{"compound": "Rb2NiO2", "space_group": "I4/mmm", "method": "r2SCAN+U", "largest atomic moment [μB]": 1.35, "magnetisation [T]": 0.00, "lead of parallel spins over the best other order [meV per magnetic atom]": -4}
{"compound": "Zn4InGaO7", "space_group": "P6_3/mmc", "method": "r²SCAN", "bulk modulus [GPa]": 164}
{"compound": "CuCrTeO6", "space_group": "P4_2nm", "system": "temperature: 300", "method": "Boltzmann equation in PET-OMat, on a structure that the potential relaxed and DFT didn't", "remark": "without scattering by electrons or spins", "mean lattice thermal conductivity at 300 K by the Boltzmann equation in a learned potential [W/(m K)]": 16.45, "lattice thermal conductivity in its best direction at 300 K by the Boltzmann equation in a learned potential [W/(m K)]": 17.83, "lattice thermal conductivity in its worst direction at 300 K by the Boltzmann equation in a learned potential [W/(m K)]": 15.76, "ratio of the best direction's lattice thermal conductivity to the worst's at 300 K by the Boltzmann equation in a learned potential": 1.13, "mean lattice thermal conductivity with one isotope of each element at 300 K by the Boltzmann equation in a learned potential [W/(m K)]": 16.81, "lattice thermal conductivity along a at 300 K by the Boltzmann equation in a learned potential [W/(m K)]": 15.76}
{"compound": "Zr2Se3S3", "space_group": "Pm", "method": "r2SCAN+rVV10", "calculated band gap [eV]": 0.9}
{"compound": "Ba4OF6", "space_group": "P4_2/nmc", "method": "r²SCAN", "bulk modulus [GPa]": 57}
{"compound": "Ag2ScAlO4", "space_group": "P-3m1", "method": "HSE", "formation energy [eV per atom]": -2.1}
{"compound": "Zr5As2Te4", "space_group": "R-3m", "method": "r2SCAN+rVV10", "calculated band gap [eV]": 0.0}
{"compound": "AgGa3As2Se2", "space_group": "P-4m2", "method": "r2SCAN+rVV10", "magnetic moment [μB per atom]": 0.0}